With PBE, we obtain for HfNbC2 [P4/mmm] (+1.5% biaxial strain in the (001) plane) a volume per atom of 12 A^3/atom.
Calculations on YInGa2O6 [P-3m1, No. 164] with PBEsol yield a harmonic average of the effective mass of holes over crystal directions of 1.957 m_e.
With PBE, we obtain for VNiCd [Amm2, No. 38] a maximum local spin moment of 2.020 μ_B.
With rev-vdW-DF2, we obtain for WMo3Te8 [Pmm2, No. 25] (+1.5% shear strain between [010] and [001]) an average nearest-neighbor distance of 2.731 Å, a distance from tellurium to the closest atom in its first coordination shell of 2.729 Å and a maximum distance from Te to its first-shell neighbors of 2.737 Å.